{"formula": "non-crystalline InGaZnO4", "case": "O atom (bonded to 2 In, 1 Ga and 1 Zn; to 3 In and 1 Zn without the defect; 3.80 Å from the defect) at an O vacancy holding one H (charge -1; as H on metal; the missing O was bonded to 3 In and 1 Zn; nearest metals Zn at 1.5 Å, Zn at 1.7 Å, Zn at 1.8 Å, Zn at 2.4 Å and Zn at 3.2 Å)", "xc": "r2SCAN", "remark": "not checked against measurements; a learned potential made the glass; metals trap two of the electrons, and in HSE06 such forms are almost never as stable as charge +1; includes a lasting rearrangement of the glass; without the cell's charged background, about 0.2 eV higher per unit of positive charge; with the core hole its sign may differ", "initial-state O 1s binding-energy shift (relative to its element's mean in the defect-free film) [eV]": -0.38, "initial-state O 1s binding-energy shift (relative to the same atom without the defect) [eV]": -0.25}